Computed values

formula & space group & system & functional & remark & result \\
\hline
Rh$_2$VMg & Fm$\bar{3}$m, No. 225 & - & PBEsol & - & net magnetic moment μ 0.15 μ_B/atom \\
Sn$_3$Mg$_3$S$_2$Te$_4$ & P4mm, No. 99 & - & MACE-MPA-0 (machine-learned potential) & - & atomic volume 27.8 A^3/atom \\
Ag$_3$P$_{11}$ & Cm, No. 8 & (100) biaxial strain, ε = -1% & r2SCANh & - & calculated minimum direct band gap 1.877 eV; 50th-percentile optical transition energy 4.809 eV \\
AlRb$_3$F$_6$ & I4/mmm, No. 139 & at the lattice parameters of Cs$_3$AlF$_6$ & r2SCAN0 & - & calculated minimum direct band gap 8.180 eV \\
CaEuFe4Si4 & Cmmm & -2% biaxial strain in the (010) plane & r²SCAN & doubtful & atomic volume 15.5 A^3/atom \\
Ag$_2$PdPtFe$_6$ & P4mm, No. 99 & at the lattice parameters of Fe$_6$PtPdNi$_2$ & HSE06 & - & calculated electronic band gap 0.00 eV \\
Pt$_5$Fe & Cmmm, No. 65 & FM spin arrangement & PBEsol & - & formation energy per atom -0.14 eV atom⁻¹ \\
Al$_2$AgPd$_6$ & Fmmm, No. 69 & - & r²SCAN & - & elastic-constant Debye temperature T$_D$ 292.6 K \\
RbScGaF7 & Imma & - & vdW-DF2 & doubtful: it includes the strain energy of another functional's geometry & ΔE vs. Amm2 order -6.235 meV atom⁻¹ \\
Mn$_2$Se$_3$ & R$\bar{3}$, No. 148 & - & r²SCAN & doubtful: it includes the strain energy of another functional's geometry & formation energy per atom -0.57 eV atom⁻¹ \\
Sr$_2$TeSe$_2$ & I4/mmm, No. 139 & 3 GPa & LAK & - & electron band mass 0.34 m0 \\
Bi2O3 & P-421c & +1% biaxial strain in the (001) plane & r²SCAN & - & orientationally averaged effective hole mass (harmonic average) 2.165 m0; E$_{strained}$ − E$_{unstrained}$ 0.555 meV atom⁻¹; direction-averaged in-plane stress σ$_{ip}$ (positive for tension) 0.834 GPa \\